First-principles data

| crystal | space group | method | calculated band gap by G0W0, before the exciton [eV] |
|---|---|---|---|
| PbCs₂F₆ | P3̄m1, no. 164 | G₀W₀@r2SCAN, before the exciton | 7.51 |
| WZrLi₆O₈ | P2, no. 3 | G₀W₀@r2SCAN, before the exciton | 5.75 |
| GaScCs₂S₄ | C2, no. 5 | G₀W₀@r2SCAN, before the exciton | 5.02 |
| Na2TaNbO6 | R3 | G₀W₀@r2SCAN, before the exciton | 6.57 |
| Zn₂SrP₂ | P3̄m1, no. 164 | G₀W₀@r2SCAN, before the exciton | 1.67 |
| CdKBr₃ | R3̄, no. 148 | G₀W₀@r2SCAN, before the exciton | 5.43 |
| Cs₂S₂ | Immm, no. 71 | G₀W₀@r2SCAN, before the exciton | 3.92 |
| LiZn2InSe4 | Pmn21 | G₀W₀@r2SCAN, before the exciton | 2.87 |
| SnCaK₂O₄ | C2/m, no. 12 | G₀W₀@r2SCAN, before the exciton | 4.69 |
| Li₂KP | Fm3̄m, no. 225 | G₀W₀@r2SCAN, before the exciton | 3.47 |
| AlAcF₆ | R3̄, no. 148 | G₀W₀@r2SCAN, before the exciton | 12.44 |
| Ca₂PO₃N | Pnma, no. 62 | G₀W₀@r2SCAN, before the exciton | 6.57 |
| Cs₂HBr | R3̄m, no. 166 | G₀W₀@r2SCAN, before the exciton | 5.54 |
| AlLiSeBr₂ | Cc, no. 9 | G₀W₀@r2SCAN, before the exciton | 5.80 |
| AlScCs₂S₄ | C2/c, no. 15 | G₀W₀@r2SCAN, before the exciton | 5.16 |
| Sr3SiO5 | P4/ncc | G₀W₀@r2SCAN, before the exciton | 6.50 |